We ran rev-vdW-DF2//r2SCAN+rVV10 on the reaction OH(surface) + 1/2 Cl2(g) → Cl(surface) + 1/2 O2(g) + 1/2 H2(g) on hydroxylated m-HfO₂ (1̄11) surface, terminal OH density 2.3 nm⁻² and bridging OH density 2.3 nm⁻², following replacement of 1.5 OH nm⁻² by Cl (A = 1.31 nm² per surface cell) (remark: not checked against measurements) and found that its mean reaction energy (from zero up to this coverage) is 1.10 eV. We ran RPBE//r2SCAN+rVV10 on the reaction O(g) → O(surface) on initially unpassivated copper (110) surface with oxygen adsorbed to an areal density of 1.4 atoms/nm² (A = 0.72 nm² per surface cell) (remark: r2SCAN+rVV10 missed its lab check) and found that its mean reaction energy (from zero up to this coverage) is -4.05 eV. When the reaction HBr(g) → Br(surface) + 1/2 H2(g) on initially clean Si(100)-p(2×2) with buckled dimers after adsorption of 1.7 Br atoms per nm² (A = 1.18 nm² per surface cell) is calculated with RPBE//r2SCAN+rVV10 (remark: r2SCAN+rVV10 missed its lab check on metals), the mean reaction energy (from zero up to this coverage) is -1.52 eV.